1. SrZrPt₂(110) surface [P4/mmm], 9.6 Å film: rMS-RPBEl (remark: doubtful: it includes the strain energy of another functional's geometry) surface formation energy 0.81 J/m²
2. Hf₄SSe₆Te [Cm], v_Hf⁰ defect (next to 2 S, 2 Se and 2 Te), 36-atom cell, from the pure elements: PET-OMat-S (machine-learned potential) (remark: doubtful: it includes the strain energy of another functional's geometry) E_form 5.58 eV
3. Nb₂Mo₆C₃N₅ [P3m1], W_Mo defect (site 2 of 6), 5.56% W: PBEsol mean density of states in a window of roughly ±0.4 eV centred on EF 0.333 states/eV per atom
4. ordered HgSe₀.₂Te₀.₈(100) surface [I4̄], 5.1 Å film: HSE06 electron affinity (EA) 3.24 eV
5. hexagonal LiO [P63/mmc], Cr substituting for Li (site 1 of 2), 1 in 36: OFR2 (remark: doubtful: it includes the strain energy of another functional's geometry) substitution energy E_sub 1.18 eV
6. ZrRuCoGa [F-43m], Mn substituting for Co, 25% Mn: PBEsol mean density of states in a window of roughly ±0.4 eV centred on EF 0.495 states/eV per atom, degree of spin polarisation around EF -42.32 %, net spin magnetic moment per cell 1.641 μ_B, largest on-site spin moment 1.798 μ_B
7. Y₂AuZn₇ [P4̄m2], v_Y⁰ defect, 30-atom cell: PBEsol mean density of states in a window of roughly ±0.4 eV centred on EF 0.518 states/eV per atom
8. Ge₄Si₉C [Cm]: PBEsol ΔEf 0.10 eV atom⁻¹